Calculated properties

[r2SCAN] Ta5Nb6Sb (Immm): lightness (L*) = 77, CIELAB red-green coordinate a* = 3, CIELAB b* = 5, C* value in CIELAB color space = 6
[r²SCAN+rVV10] C18H10N4O4Zn (P-1): VB1–VB2 splitting = 0.14 eV